the reaction C2H4* → CH2CH* + H* on Rh(111) precovered with 4.0 C per nm², 1.01 nm² cell by r²SCAN+rVV10//rev-vdW-DF2 (remark: the same calculation in rev-vdW-DF2 missed its lab check on clean surfaces' barriers; any barrier to entering the layer is left out; the slab's lower magnetic state isn't used) -> transition-state energy referenced to the vapour-phase reactant -0.74 eV
N₂H₄(ads) → 2 NH₂(ads) on Mo(110) with 10.7 preadsorbed O atoms per nm², cell cross-section 1.12 nm^2 by RPBE//rev-vdW-DF2 (remark: the layer has a lower arrangement that the search missed; any barrier to entering the layer is left out) -> transition-state energy referenced to the vapour-phase reactant -0.05 eV
the reaction HCOOH* → CHOH* + O* on Ru(0001) precovered with 9.8 CO per nm², 1.02 nm² cell by RPBE//rev-vdW-DF2 (remark: any barrier to entering the layer is left out) -> transition-state energy referenced to the vapour-phase reactant 1.79 eV